Computed values

Crystal	Symmetry	Case	Theory	Remark	Result
HBr* → Br* + H* on Si-terminated NbSi2(10-12) with 6.5 Br/nm² preadsorbed	-	1.53 nm² of surface per periodic cell	harmonic transition-state theory on optB88-vdW//rev-vdW-DF2	the same calculation in rev-vdW-DF2 missed its lab check on clean surfaces' barriers; the surface itself rearranges	log10 of the forward rate constant in s⁻¹ (200 °C) 5.4; log10 of the forward rate constant in s⁻¹ (300 °C) 6.6; log10 of the forward rate constant in s⁻¹ (400 °C) 7.5; log10 of the backward rate constant in s⁻¹ (300 °C, per site at unit coverages) 2.6; log10 of the reaction probability per collision from the gas (300 °C, if the layer doesn't block it) -5.3
wurtzite AlN	P63mc	Mg on Al's site next to Y on Al's site, charge 0, spin 1/2, about Cs symmetry, nucleus: N with 4 Al at 1.85 to 1.91 Å, 2.8 Å from the atom with the most spin, mean of 2 alike	DFT-HSE06	-	isotropic ¹⁴N hyperfine coupling a 2.42 MHz; axial ¹⁴N hyperfine coupling b (A∥ = a + 2b) 2.63 MHz; quadrupole coupling eQVzz/h of ¹⁴N 0.12 MHz; field-gradient asymmetry η 0.16; net spin on the atom (in its Voronoi cell) 0.044 electrons; net s spin on the atom (in its PAW sphere) 0.002 electrons
hexagonal La2O3(0001) hydroxylated to 10.0 OH groups/nm²	-	C atom (in C12H29N3Ta; bonded to 2 H, N and C; 4.0 Å above the adsorbate-free surface's top heavy atom) of the adsorbed product of the step O-H* + Ta(NtBu)(NEt2)3 → O-Ta(NtBu)(NEt2)2* + HNEt2, θ = 0.83 nm⁻²	PBEsol ΔSCF on r²SCAN+rVV10 geometries	not checked against measurements; one of several forms of this termination; the surface is metastable, as it has a lower form; the product may have lower forms; a little less sure, as it converged slowly	core-level C 1s binding-energy shift (relative to C bonded to 2 H, N and C in gaseous Ta(NtBu)(NEt2)3, a mean over 6 such atoms) -1.74 eV
AlF3* dissociation into AlF2* and F* on Al-terminated Al3Ta(110) with 8.6 preadsorbed C atoms per nm²	-	1.4 nm² of surface per periodic cell	harmonic transition-state theory on optB88-vdW//rev-vdW-DF2	the same calculation in rev-vdW-DF2 missed its lab check on clean surfaces' barriers; the layer has a lower arrangement that the search missed; the surface itself rearranges; counts from the reactant's rearranged layer; the top may be too high, as its layer is in a higher form than the reactant's; may include a further rebuilding of the surface; any barrier to entering the layer is left out	log10 of the reaction probability per collision from the gas (300 °C, if the layer doesn't block it) 0.0